Ti₂N₂O (space group Cmc2₁, #36), +2% uniaxial strain along [100]
functional: PBEsol
computed band gap: 2.09 eV

In₂Si₂O₇ (space group C2/m, #12), -3% biaxial strain in the (100) plane
functional: HSE06@PBE
computed min. direct gap: 5.066 eV